First-principles data

Crystal & Space group & Theory & Result \\
\hline
Sr3EuN2Cl2 & Cm & r2SCAN meta-GGA & field gradient Vzz (Eu) 8.13 ×10²¹ V/m²; field gradient's asymmetry (Eu) 0.21; quadrupole coupling size (Eu) 177 MHz; highest NQR line (Eu) 52.8 MHz \\
C7H5ClN2O & P21/c & r²SCAN+rVV10 & field gradient Vzz (O) 14.6 ×10²¹ V/m²; field gradient's asymmetry (O) 0.50; quadrupole coupling size (O) 9.06 MHz; highest NQR line (O) 2.60 MHz; field gradient Vzz (Cl) 34.3 ×10²¹ V/m²; field gradient's asymmetry (Cl) 0.06 \\
YHfPd6 & P4/mmm & r2SCAN meta-GGA & field gradient Vzz (Y) 0.65 ×10²¹ V/m²; field gradient's asymmetry (Y) 0.00; field gradient Vzz (Hf) -1.91 ×10²¹ V/m²; field gradient's asymmetry (Hf) 0.00; quadrupole coupling size (Hf) 156 MHz; highest NQR line (Hf) 33.4 MHz \\
BaPtGa & P213 & r2SCAN meta-GGA & field gradient Vzz (Ba) -1.83 ×10²¹ V/m²; field gradient's asymmetry (Ba) 0.00; quadrupole coupling size (Ba) 10.4 MHz; highest NQR line (Ba) 5.22 MHz; field gradient Vzz (Ga) 12.1 ×10²¹ V/m²; field gradient's asymmetry (Ga) 0.00 \\
Sr8SbAs5 & I-4 & r²SCAN+rVV10 & field gradient Vzz (Sb) 4.00 ×10²¹ V/m²; field gradient's asymmetry (Sb) 0.00; quadrupole coupling size (Sb) 52.5 MHz; highest NQR line (Sb) 15.7 MHz \\
Ti$_2$LaCaO$_6$ & Pc & r²SCAN+U & field gradient Vzz (Ca) -2.09 ×10²¹ V/m²; field gradient's asymmetry (Ca) 0.25; quadrupole coupling size (Ca) 2.06 MHz; highest NQR line (Ca) 0.438 MHz; field gradient Vzz (La) -10.2 ×10²¹ V/m²; field gradient's asymmetry (La) 0.55 \\
Zr2Co2Ag & P4/mbm & r2SCAN meta-GGA & field gradient Vzz (Zr) 6.15 ×10²¹ V/m²; field gradient's asymmetry (Zr) 0.47; quadrupole coupling size (Zr) 26.2 MHz; highest NQR line (Zr) 7.55 MHz; field gradient Vzz (Co) -2.79 ×10²¹ V/m²; field gradient's asymmetry (Co) 0.82 \\
Tl2Nb3Br9 & C2/m & r²SCAN+rVV10 & field gradient Vzz (Tl) 8.60 ×10²¹ V/m²; field gradient's asymmetry (Tl) 0.74 \\